[PBEsol] Li5Al4 [P-3m1], (10-10) surface, 11.5 Å film: surface formation energy = 1.00 J/m2
[PBEsol] GaAl3As3Bi(11-20) surface [R3m, No. 160], slab thickness = 8.3 Å: IP = 4.85 eV
[MACE-MPA-0 (machine-learned potential)] C54 titanium digermanide: ΔEf = -0.43 eV atom⁻¹
[LDA] ordered W0.75Mo0.25Se2 [Pmm2, No. 25], neutral molybdenum on the selenium site (MoSe) (site 1 of 4), simulation box of 24 atoms: calculated occupied-unoccupied gap = 0.000 eV